Simulation summary

Pt(acac)2 adsorbed on Si-terminated PtSi(011) (axes b < a < c), acac: acetylacetonate by optB88-vdW//rev-vdW-DF2 (remark: the same calculation in rev-vdW-DF2 missed its lab check on binding energies) → free energy of adsorption with harmonic vibrational contributions at 200 °C and 10 Pa -0.93 eV, free energy of adsorption with harmonic vibrational contributions at 300 °C and 10 Pa -0.64 eV, free energy of adsorption with harmonic vibrational contributions at 400 °C and 10 Pa -0.36 eV